DFT results

PW91 run on trigonal HgZn₃S₄ (P3m1, no. 156), under biaxial strain of -0.75% in the (0001) plane finished: hole eff. mass (directional harmonic avg.) = 0.411 m₀
mBJ run on rhombohedral InAl₄N₅ (R3̄m, no. 166), under biaxial strain of -2.25% in the (0001) plane finished: hole eff. mass (directional harmonic avg.) = 0.711 m₀
DFT (PBEsol) run on rhombohedral Li₇VO₆ (R3, no. 146) finished: hole eff. mass (directional harmonic avg.) = 1.074 m₀, modulus of rigidity (Hill average) = 51.78 GPa, Hill-averaged Young's modulus = 132.4 GPa, stiffness matrix element C11 = 160.9 GPa, stiffness matrix element C12 = 76.96 GPa
PBE+D3(BJ) run on trigonal Se finished: hole eff. mass (directional harmonic avg.) = 0.223 m₀; vs observed: hole mass 1.4 m_e (trigonal, density-of-states)
DFT (PBEsol) run on InGaAl2S5O (P1), -1.5% biaxial strain in the (001) plane finished: hole eff. mass (directional harmonic avg.) = 1.022 m₀, elastic strain energy = 3.786 meV atom⁻¹, average in-plane stress (tensile positive) = -2.181 GPa
SCAN run on monoclinic MgZn₃Se₄ (Cm, no. 8) finished: hole eff. mass (directional harmonic avg.) = 0.388 m₀
DFT (PBE) run on orthorhombic PbGeSSe (Pmn2₁, no. 31), shear strain of +1.5% between the [001] and [100] directions (remark: doubtful) finished: hole eff. mass (directional harmonic avg.) = 0.494 m₀
vdW-DF-C09 run on rhombohedral Na₂BiNbO₆ (R3, no. 146) finished: hole eff. mass (directional harmonic avg.) = 6.258 m₀
DFT (PBEsol) run on monoclinic Cd₅ZnS₅Se (P2, no. 3), -3% [001] uniaxial strain finished: hole eff. mass (directional harmonic avg.) = 0.275 m₀, elastic strain energy = 2.474 meV atom⁻¹, uniaxial tensile stress (negative in compression) = -0.986 GPa
DFT (PBEsol) run on 3C-GeC finished: hole eff. mass (directional harmonic avg.) = 0.339 m₀, modulus of rigidity (Hill average) = 151.7 GPa, Hill-averaged Young's modulus = 357.3 GPa, stiffness matrix element C11 = 326.3 GPa, stiffness matrix element C12 = 113.9 GPa
mBJ run on tetragonal SnCdO₂ (P4mm, no. 99), lattice fixed to that of SnZnO₂ (remark: doubtful) finished: hole eff. mass (directional harmonic avg.) = 1.306 m₀
DFT (PBE) run on orthorhombic Ta₂O₅ (Pmmn, no. 59) finished: hole eff. mass (directional harmonic avg.) = 2.286 m₀
DFT (PBEsol) run on orthorhombic Ba₂PbO₄ (Pbam, no. 55) finished: hole eff. mass (directional harmonic avg.) = 1.649 m₀
WC run on zinc-blende BP (F-43m) finished: hole eff. mass (directional harmonic avg.) = 0.279 m₀
DFT (PBEsol) run on trigonal Sc₂GaAlN₄ (P3m1, no. 156) finished: hole eff. mass (directional harmonic avg.) = 3.184 m₀
r2SCAN meta-GGA run on orthorhombic Ge₂ZrSiO₆ (Amm2, no. 38) finished: hole eff. mass (directional harmonic avg.) = 0.874 m₀
DFT (PBEsol) run on orthorhombic HfTi₂ZrO₈ (Pmm2, no. 25), shear strain of +1.8% between the [010] and [001] directions finished: hole eff. mass (directional harmonic avg.) = 1.838 m₀, elastic strain energy = 0.345 meV atom⁻¹, shear stress component = 0.505 GPa
vdW-DF-C09 run on rhombohedral Na₂SbNbO₆ (R3̄, no. 148) finished: hole eff. mass (directional harmonic avg.) = 3.323 m₀
DFT (PBEsol) run on monoclinic InGa₃O₆ (Cm, no. 8) (remark: doubtful) finished: hole eff. mass (directional harmonic avg.) = 1.528 m₀
DFT (PBE) run on monoclinic ZrTiGe₄O₁₂ (C2, no. 5), shear strain of +1.2% between the [001] and [010] directions (remark: doubtful) finished: hole eff. mass (directional harmonic avg.) = 2.543 m₀
WC run on tetragonal MgCu₂O₄ (I4₁/a, no. 88), pressurized to 6 GPa finished: hole eff. mass (directional harmonic avg.) = 2.776 m₀
DFT (PBEsol) run on orthorhombic ZnSiN2 (Pna21), -2% uniaxial strain along [001] finished: hole eff. mass (directional harmonic avg.) = 1.086 m₀, elastic strain energy = 5.281 meV atom⁻¹, uniaxial tensile stress (negative in compression) = -7.785 GPa
DFT (PBE) run on B1 LiCl, +2.4% equibiaxial strain in (110), other strain components zero (remark: doubtful) finished: hole eff. mass (directional harmonic avg.) = 1.206 m₀
DFT (PBE) run on rhombohedral AlInPAs (R3m, no. 160) finished: hole eff. mass (directional harmonic avg.) = 0.175 m₀
r2SCAN meta-GGA run on orthorhombic Sc₂TaNbO₈ (Immm, no. 71) finished: hole eff. mass (directional harmonic avg.) = 2.060 m₀
DFT (PBE) run on trigonal SnSiC₂ (P3m1, no. 156) finished: hole eff. mass (directional harmonic avg.) = 0.459 m₀
DFT (PBEsol) run on cubic SnSrTi₂O₆ (Fm3̄m, no. 225) (remark: doubtful) finished: hole eff. mass (directional harmonic avg.) = 0.681 m₀
DFT (PBEsol) run on cubic Ba₂BiTaO₆ (Fm3̄m, no. 225), +1.5% [001] uniaxial strain finished: hole eff. mass (directional harmonic avg.) = 0.361 m₀
DFT (PBE) run on 2H-SiC (P6₃mc, no. 186), under biaxial strain of +0.8% in the (101̄0) plane finished: hole eff. mass (directional harmonic avg.) = 0.668 m₀; vs observed: unstrained SiC (6H, P63mc): hole mass 1 m_e
vdW-DF2 run on rhombohedral Li₂CdZnF₆ (R3, no. 146), -1.5% equibiaxial strain in (112̄0), other strain components zero (remark: doubtful) finished: hole eff. mass (directional harmonic avg.) = 4.133 m₀
DFT (PBEsol) run on monoclinic Ga₈P₃As₅ (P2, no. 3), uniaxial ε_[100] = -2.25%, ε_⊥ = 0 finished: hole eff. mass (directional harmonic avg.) = 0.142 m₀, elastic strain energy = 5.492 meV atom⁻¹, uniaxial tensile stress (negative in compression) = -3.499 GPa
DFT (PBE) run on orthorhombic Ge₂NCl (Pmn2₁, no. 31) finished: hole eff. mass (directional harmonic avg.) = 0.744 m₀